First-principles data

crystal & space group & case & method & remark & result & experiment \\
\hline
AgBC$_{4}$N$_{4}$ (silver tetracyanoborate) & P$\bar{4}$3m & - & r²SCAN & - & frequency of the lowest Γ-point optical mode (negative values denote imaginary frequencies) 36.18 cm-1 & - \\
Sn$_{3}$S$_{2}$Se & Immm & - & r²SCAN & - & frequency of the lowest Γ-point optical mode (negative values denote imaginary frequencies) -92.07 cm-1 & - \\
Pt$_{2}$Cu$_{3}$ & C2/m & - & PBEsol & - & frequency of the lowest Γ-point optical mode (negative values denote imaginary frequencies) 106.2 cm-1; EPC constant λ 0.157; mean free path of electrons at 300 K 17.63 nm & - \\
NbRuIrCo & Pmmm & at 6 GPa & PET-OMat-S (machine-learned potential) & - & frequency of the lowest Γ-point optical mode (negative values denote imaginary frequencies) 141.1 cm-1 & - \\
Sc$_{4}$Ga$_{3}$N$_{7}$ & R3m & - & PBEsol & - & frequency of the lowest Γ-point optical mode (negative values denote imaginary frequencies) 73.90 cm-1 & - \\
MoZn$_{5}$ & Cmmm & - & PBEsol & - & frequency of the lowest Γ-point optical mode (negative values denote imaginary frequencies) 113.6 cm-1 & - \\
ZnAlPSe & R3m & - & PBEsol & - & frequency of the lowest Γ-point optical mode (negative values denote imaginary frequencies) 76.19 cm-1 & - \\
TiTaRuAl3 & Amm2 & - & MACE-MPA-0 (machine-learned potential) & - & frequency of the lowest Γ-point optical mode (negative values denote imaginary frequencies) 91.25 cm-1 & - \\
BaLaCoO$_{4}$ & I4mm & - & PBEsol & - & frequency of the lowest Γ-point optical mode (negative values denote imaginary frequencies) 98.34 cm-1 & - \\
WVCSi & Pmm2 & - & PBEsol & - & frequency of the lowest Γ-point optical mode (negative values denote imaginary frequencies) 120.9 cm-1; EPC constant λ 0.837; mean free path of electrons at 300 K 1.974 nm & - \\
VNbCSn & P$\bar{3}$m1 & - & PBEsol & - & frequency of the lowest Γ-point optical mode (negative values denote imaginary frequencies) 74.99 cm-1; phonon-limited basal-plane resistivity at 300 K 17.54 μΩ·cm; ρ$_{c}$ (phonon-limited, 300 K) 43.95 μΩ·cm; EPC constant λ 0.461; mean free path of electrons at 300 K 5.298 nm & - \\
K$_{2}$UO$_{4}$ (potassium uranate) & I4/mmm & - & r2SCAN+D3(BJ) & - & frequency of the lowest Γ-point optical mode (negative values denote imaginary frequencies) 101.8 cm-1; one-third of the trace of the high-frequency dielectric tensor 3.580; polarization-averaged long-wavelength refractive index 1.892; birefringence (n$_{e}$ − n$_{o}$) -0.241 & - \\
NbSi5C4Ge2 & P3m1 & - & SevenNet-0 (machine-learned potential) & - & frequency of the lowest Γ-point optical mode (negative values denote imaginary frequencies) 17.55 cm-1 & - \\
Ge2BiGaTe5 & Cm & - & PET-OMat-S (machine-learned potential) & - & frequency of the lowest Γ-point optical mode (negative values denote imaginary frequencies) -89.05 cm-1 & - \\
Ta4AlW5 & P4/mmm & +0.5% biaxial strain in the (001) plane & r²SCAN & - & frequency of the lowest Γ-point optical mode (negative values denote imaginary frequencies) 45.79 cm-1 & - \\
ordered PtSi$_{0.25}$Ge$_{0.75}$ & R3m & constrained to the Sn$_{4}$SiGe$_{3}$ lattice & PET-OMAD-S (machine-learned potential) & doubtful: a control may not isolate what it is meant to, or may not be quite as described & frequency of the lowest Γ-point optical mode (negative values denote imaginary frequencies) 21.33 cm-1 & - \\
AgV$_{4}$GaC$_{2}$ & P$\bar{6}$m2 & - & PET-OMAD-S (machine-learned potential) & - & frequency of the lowest Γ-point optical mode (negative values denote imaginary frequencies) 66.14 cm-1 & - \\
CdZn$_{2}$S$_{2}$Se & Imm2 & - & r2SCAN+D4 & - & frequency of the lowest Γ-point optical mode (negative values denote imaginary frequencies) 55.48 cm-1; one-third of the trace of the high-frequency dielectric tensor 5.830; polarization-averaged long-wavelength refractive index 2.415 & - \\
Ag$_{2}$CdI$_{4}$ (silver cadmium iodide) & P$\bar{4}$2m & - & r²SCAN & - & frequency of the lowest Γ-point optical mode (negative values denote imaginary frequencies) 24.99 cm-1 & - \\
Cr$_{2}$Mn & Cmcm & - & r²SCAN & - & frequency of the lowest Γ-point optical mode (negative values denote imaginary frequencies) 138.2 cm-1 & - \\
Ti$_{3}$Rh$_{2}$Pt & P4/mmm & - & PET-MAD-S 1.6 (machine-learned potential) & - & frequency of the lowest Γ-point optical mode (negative values denote imaginary frequencies) 57.32 cm-1 & - \\
In$_{6}$SbAs$_{5}$ & Cm & - & PBEsol & - & frequency of the lowest Γ-point optical mode (negative values denote imaginary frequencies) 32.80 cm-1 & - \\
Ti$_{2}$HfSb & P4/mmm & - & PBEsol & - & frequency of the lowest Γ-point optical mode (negative values denote imaginary frequencies) 117.3 cm-1; phonon-limited basal-plane resistivity at 300 K 66.45 μΩ·cm; ρ$_{c}$ (phonon-limited, 300 K) 53.98 μΩ·cm; EPC constant λ 0.569; mean free path of electrons at 300 K 2.307 nm & - \\
ordered FeSn$_{0.5}$Ge$_{0.5}$ & P4/mmm & - & PBEsol & - & frequency of the lowest Γ-point optical mode (negative values denote imaginary frequencies) 87.65 cm-1 & - \\
InY2Ag & P4/mmm & - & PBEsol & - & frequency of the lowest Γ-point optical mode (negative values denote imaginary frequencies) 87.08 cm-1 & - \\
Nb$_{2}$C (diniobium carbide) & P$\bar{3}$m1 & under biaxial strain of +1.6% in the (10$\bar{1}$0) plane & r²SCAN & - & frequency of the lowest Γ-point optical mode (negative values denote imaginary frequencies) 148.6 cm-1 & - \\
YLu3Sb2Se2 & Cm & - & SevenNet-0 (machine-learned potential) & - & frequency of the lowest Γ-point optical mode (negative values denote imaginary frequencies) 45.45 cm-1 & - \\
AuInTe$_{4}$ & C2/m & +3% biaxial strain parallel to (001), zero out-of-plane strain & PET-OMat-S (machine-learned potential) & - & frequency of the lowest Γ-point optical mode (negative values denote imaginary frequencies) 30.98 cm-1 & - \\
CV$_{2}$ & P$\bar{3}$m1 & uniaxially strained by +2.4% along [11$\bar{2}$0], zero transverse strain & HSE06 & - & frequency of the lowest Γ-point optical mode (negative values denote imaginary frequencies) 170.8 cm-1 & - \\
Rb5K3S4 & Pm & - & PBEsol & - & frequency of the lowest Γ-point optical mode (negative values denote imaginary frequencies) 39.22 cm-1; one-third of the trace of the high-frequency dielectric tensor 3.607; polarization-averaged long-wavelength refractive index 1.899 & - \\
Be$_{4}$Se$_{3}$O & P$\bar{4}$3m & +1% [110] uniaxial strain & r²SCAN & - & frequency of the lowest Γ-point optical mode (negative values denote imaginary frequencies) 153.7 cm-1; one-third of the trace of the high-frequency dielectric tensor 5.478; polarization-averaged long-wavelength refractive index 2.341 & - \\
CaF$_{2}$ (calcium fluoride) & Pnnm & - & PBEsol & - & frequency of the lowest Γ-point optical mode (negative values denote imaginary frequencies) 50.20 cm-1; orientation-averaged phonon thermal conductivity at 300 K 8.268 W/(m K); isotopically pure lattice thermal conductivity κ$_{pure}$ at 300 K, averaged over x, y and z 8.296 W/(m K) & CaF2 (phase not stated): thermal conductivity = 9.7 W/(m K) (298 K, undoped) \\